According to transition-state theory on PBEsol with r2SCAN+rVV10's prefactor, a single Cu adatom at a densely packed step edge of Ir(100) (remark: the same calculation in r2SCAN+rVV10 missed its lab check on barriers) has a rate per path of hopping on the terrace (25 °C) of 1.0 s⁻¹, a rate per path of hopping on the terrace (100 °C) of 340 s⁻¹, a rate per path of hopping on the terrace (250 °C) of 260000 s⁻¹ and a rate per path of hopping on the terrace (400 °C) of 1e+07 s⁻¹.

At the transition-state theory on PBEsol level, a lone rhodium adatom at an A step on Rh(111) whose edge has silicon in every second site (remark: the same calculation in r2SCAN+rVV10 missed its lab check on barriers; the adatom is metastable, as it's lower once it enters or rearranges the surface; the added element's arrangement is assumed; only a scale, as the barrier is under 3 kT) shows a rate per path of hopping on the terrace (400 °C) of 1.3e+11 s⁻¹.

According to transition-state theory on RPBE with r2SCAN+rVV10's prefactor, a lone copper adatom at an A step on Cu(111) whose edge has zinc in every second site (remark: the same calculation in r2SCAN+rVV10 missed its lab check on barriers; the added element's arrangement is assumed; only a scale, as the barrier is under 3 kT) has a rate per path of hopping on the terrace (25 °C) of 2.6e+11 s⁻¹, a rate per path of hopping on the terrace (100 °C) of 3.9e+11 s⁻¹, a rate per path of hopping on the terrace (250 °C) of 6.2e+11 s⁻¹ and a rate per path of hopping on the terrace (400 °C) of 8.1e+11 s⁻¹.

According to transition-state theory on RPBE with r2SCAN+rVV10's prefactor, a single W adatom at a densely packed step edge of Mo(110) (remark: the same calculation in r2SCAN+rVV10 missed its lab check on barriers) has a rate per path of hopping on the terrace (25 °C) of 2.0 s⁻¹, a rate per path of hopping on the terrace (100 °C) of 480 s⁻¹, a rate per path of hopping on the terrace (250 °C) of 250000 s⁻¹ and a rate per path of hopping on the terrace (400 °C) of 8.2e+06 s⁻¹.

At the transition-state theory on RPBE with PBEsol's prefactor level, an individual Rh adatom at the Ru(0001) B-step with triangular microfacets (remark: the same calculation in r2SCAN+rVV10 missed its lab check on barriers) shows a rate per path of hopping on the terrace (25 °C) of 140000 s⁻¹, a rate per path of hopping on the terrace (100 °C) of 4.3e+06 s⁻¹, a rate per path of hopping on the terrace (250 °C) of 2.1e+08 s⁻¹ and a rate per path of hopping on the terrace (400 °C) of 1.9e+09 s⁻¹.